ordered Al0.75Ga0.25N (space group Pm-3m, no. 221), pressure: 3 GPa; GGA-PBEsol (remark: without LO-TO splitting); highest zone-center phonon frequency 687 cm⁻¹
LiZn (space group Pm-3m); r²SCAN; bulk modulus 38 GPa
PdNi6Al (space group P4/mmm); EAM (force field); volume 12.1 Å³ per atom
ordered Ga0.4Al0.6P0.6As0.4 (space group R3m, no. 160); PBEsol+D3; mean electron effective mass 0.35 electron masses
copper tin oxide (CuSnO2) (space group P4mm, no. 99), +1% isotropic strain within the (001) plane; LDA; density of states within about 0.2 eV of the Fermi level 0.426 states/eV per atom; mean Fermi velocity 3.233 10⁵ m/s; energy relative to the unstrained cell 1.973 meV/atom; mean in-plane stress, positive in tension 1.771 GPa
Zn2CdWO6 (space group Imm2); r²SCAN; density 5.791 g/cm³; mean distance to the nearest neighbour 1.929 Å; lattice constant a 6.016 Å; lattice constant b 6.284 Å; lattice constant c 7.935 Å; mean distance from the Zn site to its 5 nearest neighbours 2.090 Å
ordered Mo0.25W0.75S2, nanosheet; GGA-PBE; calculated band gap 1.90 eV
Mg2NiAlO5 (space group Ima2); PBE+U; lattice constant a 13.75 Å; lattice constant b 5.170 Å; lattice constant c 5.127 Å